{"formula": "Zr2PbBaO6", "sg": "#8", "case": "H-for-O substitution (H_O) (site 4 of 4), 1-in-18 replacement", "xc": "vdW-DF-cx", "remark": "doubtful: it includes the strain energy of another functional's geometry", "substitution energy [eV]": 5.25}
{"formula": "ordered Mg0.5Zn1.5Y", "sg": "#164", "case": "La-for-Y substitution (La_Y) (site 3 of 3), 1-in-12 replacement", "xc": "r²SCAN+D3(BJ)-ATM", "substitution energy [eV]": 0.24}